{"compound": "Sr2MgNi3Ge4", "space_group": "P-4m2", "method": "DFT (r2SCAN)", "average Bader volume per Sr atom [Å³]": 17.6, "average Bader volume per Mg atom [Å³]": 6.3, "average Bader volume per Ni atom [Å³]": 16.7, "average Bader volume per Ge atom [Å³]": 23.1}